First-principles data

Task: estimate the r2SCAN+D3 result for Ca₂MgSi₂O₇ [#113].
Answer: a-axis lattice constant 7.790 Å and lattice constant c 4.961 Å
In the lab, Ca2MgSi2O7 (P-421m) shows a = 7.84, c = 5.01 Å (åkermanite).

Q: What does r2SCAN0 give for Sr₂ZnSn₂OS₆ [#113]?
A: The a-axis lattice constant is 9.676 Å and the lattice constant c is 6.353 Å.
Experiment gives it a = 9.664, c = 6.33 Å (tetragonal).